InGaAs2, recoiling Ga atom, CuAu-ordered zinc blende structure, bonded to 4 As, 144-atom cell at 0 K, kicked along [0.33 -1 -0.5], 25° from pointing at a bonded neighbour, on a line that passes 1.0 Å from the As atom 2.3 Å ahead, one trajectory after a recoil of 11.9 eV | r²SCAN molecular dynamics | E_pot(t = 6.96 fs) − E_pot(perfect crystal): 0.84 eV | E_pot(t = 8.99 fs) − E_pot(perfect crystal): 1.49 eV | E_pot(t = 13.29 fs) − E_pot(perfect crystal): 3.38 eV | E_pot(t = 18.23 fs) − E_pot(perfect crystal): 5.23 eV | E_pot(t = 27.94 fs) − E_pot(perfect crystal): 3.59 eV | E_pot(t = 40.45 fs) − E_pot(perfect crystal): 3.71 eV